Computed values

compound & system & functional & remark & Bader atomic charge of the Co atom taking part in the reaction, at the transition state [e] & Bader atomic charge of the C atom taking part in the reaction, at the transition state [e] & Bader atomic charge of the H atom taking part in the reaction, at the transition state [e] \\
\hline
bare Co(0001) & reaction Ru(EtCp)2 → C14H17Ru* + H* (by C-H scission; Ru(EtCp)2 = bis(ethylcyclopentadienyl)ruthenium) at a full inhibitor layer of butanal (bound by butanal → C4H7O* + ½ H2; 6.1 per nm²), less one molecule per cell,, 1.47 nm² cell & r2SCAN+rVV10 & the reference layer relaxed to a lower form & 0.17 & -0.17 & -0.18 \\